Crystal  Space group  Case  Functional  Remark  Result
Pd-Al compound Pd3Al  I4/mcm, No. 140  (101)-oriented surface, 6.7 Å film  HSE06  -  theoretical band gap 0.00 eV
AcZnPO  P4/nmm  (100) surface, 10.2 Å film  PBEsol  -  surface energy 0.95 J/m2
zinc chromium oxide Zn2Cr3O8  C2/m, No. 12  (100)-oriented surface, 9.5 Å film  rMS-RPBEl  doubtful: it includes the strain energy of another functional's geometry  surface energy 0.34 J/m2
zirconium sulfide Zr2S3  R-3, No. 148  scandium dopant on a zirconium site (ScZr) (site 2 of 3), 1 in 16  HSE06  -  density of states within about 0.4 eV of the Fermi level 0.313 states/eV per atom
vanadium cobalt silicide VCo2Si3  R3m, No. 160  platinum dopant on a cobalt site (Pt_{Co}) (next to 7 Si and 1 V), 1 in 8  r2SCAN  -  substitution energy -0.74 eV
LiZrNiIn  F-43m  neutral Ni vacancy, 32-atom cell  HSE06  -  theoretical widest gap near the Fermi level 0.482 eV; theoretical gap between filled and empty levels 0.482 eV
Y4GaAsS2  P2/m  P substituting for S (site 2 of 2), 1 in 8  r2SCAN  -  density of states within about 0.4 eV of the Fermi level 0.314 states/eV per atom
Ta-W-Zn compound Ta5W4Zn  P4/mmm, No. 123  (101)-oriented surface, 6.3 Å film  r2SCAN+SOC  -  density of states within about 0.2 eV of the Fermi level 0.784 states/eV per atom
Bi2CuO4  I4/mmm  (100) surface, 9.8 Å film  LDA  doubtful: it includes the strain energy of another functional's geometry  surface energy 1.07 J/m2
Cd4BeSSe4  R3m, No. 160  neutral selenium vacancy (VSe) (site 3 of 4), 40-atom cell, from the pure elements  LDA  doubtful: it includes the strain energy of another functional's geometry  formation energy 3.08 eV
RbSnSe2S  P-1  -  r2SCAN+rVV10  -  theoretical widest gap near the Fermi level 1.502 eV; theoretical gap between filled and empty levels 1.502 eV
CoTa6C3S6  C2/m, No. 12  neutral tantalum vacancy (VTa) (6-fold site), 32-atom cell, from the pure elements  r2SCAN  -  formation energy 4.74 eV
Ba4Mo2S5O3  C2/m  -  PET-MAD-S 1.6 (machine-learned potential)  -  volume 20.9 Å³/atom
Au-Ag compound Au7Ag5  C2/m, No. 12  zinc dopant on a silver site (ZnAg) (next to 5 Ag and 7 Au), 1 in 15  r2SCAN  -  lattice constant a 5.027 Å; lattice constant b 8.721 Å; lattice constant c 9.627 Å; mean distance from the doped site to its 12 nearest neighbours 2.873 Å; change in volume per atom -0.410 %
W-Ru-Ir compound W5RuIr4  P4/mmm, No. 123  (110)-oriented surface, 7.8 Å film  PBEsol  -  density of states within about 0.2 eV of the Fermi level 0.993 states/eV per atom
YPdAuAg  I-4m2  -  r2SCAN+SOC  -  density of states within about 0.2 eV of the Fermi level 0.482 states/eV per atom; mean Fermi velocity 4.849 10⁵ m/s